orthorhombic V₃Ti intermetallic (space group Cmmm, no. 65) was studied in PET-OMat-S (machine-learned potential), where its frequency of the highest optical mode at Γ in the computed cell equals 233.7 cm-1.

Within r2SCAN meta-GGA, MgZn2O3 (space group Immm) is found to have a frequency of the highest optical mode at Γ in the computed cell of 595.3 cm-1.

orthorhombic In₄P₂NSb (space group Pmm2, no. 25) was studied in r2SCAN meta-GGA, where its frequency of the highest optical mode at Γ in the computed cell equals 487.7 cm-1 and its excess enthalpy over a mechanical mixture of Pmm2 In₄N₃Sb and Pmm2 In₄P₃Sb equals 32.46 meV/atom.

Within r2SCAN meta-GGA, orthorhombic Rb₂K₂Cs₄SeS₃ (space group Fmm2, no. 42) is found to have a frequency of the highest optical mode at Γ in the computed cell of 167.7 cm-1 and an excess enthalpy over a mechanical mixture of P-4m2 Cs₂KRbS₂ and P-4m2 Cs₂KRbSe₂ of 1.631 meV/atom.

HfNb3Ru2 (space group P4/mmm) was studied in MACE-MPA-0 (machine-learned potential), where its frequency of the highest optical mode at Γ in the computed cell equals 221.9 cm-1 and its excess enthalpy over a mechanical mixture of P4/mmm Hf₂Ru and P4/mmm Nb₂Ru equals 105.7 meV/atom.

RbAlBr3Cl3 (space group P1) was studied in r2SCAN meta-GGA, where its frequency of the highest optical mode at Γ in the computed cell equals 488.3 cm-1 and its excess enthalpy over a mechanical mixture of P1 RbAlBr₆ and P1 RbAlCl₆ equals 4.850 meV/atom.

Within SG4, orthorhombic beryllium zinc sulfide BeZnS₂ (space group Pmn2₁, no. 31) is found to have a frequency of the highest optical mode at Γ in the computed cell of 593.0 cm-1.

Within r2SCAN meta-GGA, orthorhombic cesium silver copper telluride Cs₂AgCuTe₂ (space group Amm2, no. 38) is found to have a frequency of the highest optical mode at Γ in the computed cell of 171.2 cm-1.

Cs2CdZrO4 (space group I-4) was studied in r2SCAN+D3(BJ), where its frequency of the highest optical mode at Γ in the computed cell equals 747.0 cm-1.

Within r2SCAN meta-GGA, orthorhombic lanthanum disulfide (space group Immm, no. 71) is found to have a frequency of the highest optical mode at Γ in the computed cell of 501.2 cm-1.

Al4Sb3P (space group P-43m) was studied in r2SCAN meta-GGA, where its frequency of the highest optical mode at Γ in the computed cell equals 363.4 cm-1.

orthorhombic NbMnAl₂ intermetallic (space group Imm2, no. 44) was studied in DFT (PBEsol), where its frequency of the highest optical mode at Γ in the computed cell equals 400.2 cm-1.